Simulation summary

B2GP-PLYP-D3(BJ)//ωB97X-D3(BJ) predicts that the gas-phase ion-pair formation e⁻ + HfCpF → HfCp⁺ + F⁻ + e⁻ (remark: not checked against measurements; a ground state's spin is unsure) has a 0 K thermochemical limit for the reaction of 9.53 eV.
r2SCAN-D4//ωB97X-D3(BJ) gives the ionizing collision of an electron with a free NI molecule yielding N + I⁺ + 2e (remark: not checked against measurements) a 0 K thermochemical limit for the reaction of 12.27 eV.
CCSD(T)//ωB97X-D3(BJ) gives the electron-attachment-induced fragmentation of vapor-phase MoO$_{2}$HCl into MoO$_{2}$H⁻ and neutral Cl (remark: not checked against measurements; some of this molecule's thresholds have a large triples correction) a 0 K thermochemical limit for the reaction of 2.30 eV.
r2SCAN-D4//ωB97X-D3(BJ) predicts that Cl⁺ fragment ion production via e⁻ + AlClBr → AlBr + Cl⁺ + 2e⁻ in the gas phase (remark: not checked against measurements) has a 0 K thermochemical limit for the reaction of 16.38 eV.
PBE0-D3(BJ)//ωB97X-D3(BJ) gives the gas-phase dissociative ionization e⁻ + BHFCl → BHF⁺ + Cl + 2 e⁻ (remark: not checked against measurements) a 0 K thermochemical limit for the reaction of 13.36 eV.
ωB97M-V//ωB97X-D3(BJ) predicts that the gas-phase ion-pair dissociation e⁻ + IrBr$_{4}$ → IrBr$_{3}$⁺ + Br⁻ + e⁻ (remark: not checked against measurements; a ground state's spin is unsure) has a 0 K thermochemical limit for the reaction of 7.72 eV.
B2GP-PLYP-D3(BJ)//ωB97X-D3(BJ) gives the gas-phase dissociative ionization e⁻ + Se(SiMe3)Cl → SeCl⁺ + SiMe3 + 2 e⁻ (remark: not checked against measurements) a 0 K thermochemical limit for the reaction of 12.65 eV.
ωB97M-V//ωB97X-D3(BJ) predicts that the gas-phase dissociative electron attachment e⁻ + SiH3(CH2SiMe3) → SiH3 + CH2SiMe3⁻ (remark: not checked against measurements) has a 0 K thermochemical limit for the reaction of 2.94 eV.
ωB97M-V//ωB97X-D3(BJ) gives the NCO⁻ + AlH$_{2}$ fragmentation channel in DEA to gaseous AlH$_{2}$(NCO) (remark: not checked against measurements) a 0 K thermochemical limit for the reaction of 1.90 eV.
PBE0-D3(BJ)//ωB97X-D3(BJ) gives the gas-phase dissociative electron attachment e⁻ + Si(NHtBu) → Si + NHtBu⁻ (remark: not checked against measurements) a 0 K thermochemical limit for the reaction of 3.53 eV.
ωB97M-V//ωB97X-D3(BJ) predicts that the gas-phase dissociative electron attachment e⁻ + MgH(OMe) → MgH⁻ + OCH3 (remark: not checked against measurements) has a 0 K thermochemical limit for the reaction of 3.32 eV.
PBE0-D3(BJ)//ωB97X-D3(BJ) predicts that the gas-phase dissociative electron attachment e⁻ + Ti(tBu)Cl3 → TiCl3 + tBu⁻ (remark: not checked against measurements) has a 0 K thermochemical limit for the reaction of 2.11 eV.
B2GP-PLYP-D3(BJ)//ωB97X-D3(BJ) predicts that the gas-phase dissociative ionization e⁻ + AuMe(PH3) → Au(PH3) + CH3⁺ + 2 e⁻ (remark: not checked against measurements) has a 0 K thermochemical limit for the reaction of 13.00 eV.
ωB97M-V//ωB97X-D3(BJ) gives the reaction RuH$_{2}$Cl(g) + e⁻ → RuHCl⁺(g) + H(g) + 2e⁻ (remark: not checked against measurements; a species has a lower, rearranged form) a 0 K thermochemical limit for the reaction of 11.04 eV.
ωB97M-V//ωB97X-D3(BJ) predicts that the gas-phase dissociative electron attachment e⁻ + W(OH) → W⁻ + OH (remark: not checked against measurements; includes a large, rough spin-orbit shift; a ground state's spin is unsure) has a 0 K thermochemical limit for the reaction of 3.59 eV.
PBE0-D3(BJ)//ωB97X-D3(BJ) predicts that the gas-phase dissociative electron attachment e⁻ + SnH2F2 → SnH2F + F⁻ (remark: not checked against measurements) has a 0 K thermochemical limit for the reaction of 1.67 eV.